crystal  space group  system  method  remark  electron band mass [m_0]
ordered AlP0.5As0.5  R3m  -  PBEsol  -  0.31
ordered Ge0.2Si0.8  R3m  ε = +3% along [11-20], all other strain components zero  PBEsol  doubtful: the gap is so narrow that the bands may be inverted  0.29
LaYGa2O6  P-3m1  -  r2SCAN  -  0.38
SrLaGaO4 (strontium lanthanum gallium oxide)  I4mm  -  PBE+D3  -  0.70
ordered HfSn0.5Ge0.5O4  Immm  -  PBE  -  0.34
GeN8Si3SnZr  R3m  ε = +2.4% along [0001], all other strain components zero  LDA  -  0.17
HfZrSnSe6 (hafnium zirconium tin selenide)  P3m1  -  LAK  -  0.49
ordered Hf0.25Ti0.75O2  C2/m  -  r2SCAN  doubtful  1.00
TiSiO4  Cmmm  +1% biaxial strain in the (010) plane  PBE  -  0.81
BaSnZr2O6 (barium tin zirconium oxide)  Pmm2  (010) in-plane biaxial strain of -3.6%  PBE  -  0.86
As3BiSe3Te3  -  two-dimensional crystal, lattice parameters set to BiSb3Se3Te3 values  PBEsol  doubtful: the gap is so narrow that the bands may be inverted  0.09
ordered Ge0.5Si0.5AsCl  C2  -  GLLB-SC  -  0.88
CdGeSb2Se5  P3m1  -  rev-vdW-DF2  doubtful: the gap is so narrow that the bands may be inverted  0.15
ordered Mg0.2Cd0.4Zn0.4O  C2/m  uniaxial strain ∥ [100]: -1.5%  PBE  -  0.16
Ga4Al4P3As5  Pm  -0.8% uniaxial strain along [010]  PBEsol  -  0.15
Ta2O5 (tantalum oxide)  Cmmm  (100) in-plane biaxial strain of +0.5%  PBE  doubtful  0.42
ordered Sn0.5Ge0.5O2  P2/c  (001) in-plane biaxial strain of +2%  WC  -  0.15
LiBO2  P21/c  -0.5% biaxial strain in the (001) plane  GLLB-SC  -  0.67
cubic AgCl6Rb2Sb  -  (111) in-plane biaxial strain of +2.4%  r2SCAN  -  0.37
NaBiS2  R-3m  +1.6% biaxial strain in the (0001) plane  PBE  -  0.25
ordered ZrGe0.5Si0.5O4  C2/m  -  mBJ  -  0.59
defect chalcopyrite Al2CdTe4  I-4  (001)-plane biaxial strain: +3%, cell clamped out of plane  LDA  -  0.16
WMoSe4  -  sheet  PBE  -  0.46
La2PbS4 (lanthanum lead sulfide)  I-42d  -  SCAN  -  0.50
ordered Ga1.5Al0.5O3  Cm  uniaxial strain ∥ [001]: +1.5%  PBE  -  0.27
ordered In1.5Al0.5BN3  Cm  at a pressure of 10 GPa  SCAN  -  0.26
In4GaAlN6 (indium gallium aluminum nitride)  P3m1  ε = +2% along [11-20], all other strain components zero  PBE  -  0.06
ordered AlTa0.5Nb0.5O4  Immm  -  PBEsol  -  0.85
GeN2OSi  P2_1  (100) in-plane biaxial strain of +0.75%  r2SCAN  -  0.42
trigonal LiNbO3  -  uniaxial strain ∥ [1-100]: -2%  AM05  doubtful  1.35
LaCuS2 (lanthanum copper sulfide)  P2_1/c  uniaxial strain ∥ [010]: -1%  PBE  -  0.50
ilmenite-type MgSnO3  R-3  -1.5% biaxial strain in the (0001) plane  GLLB-SC  -  0.38